{"formula": "HgCdSSe", "sg": "P63mc", "xc": "r²SCAN", "remark": "without LO-TO splitting", "highest zone-center phonon frequency [cm-1]": 277}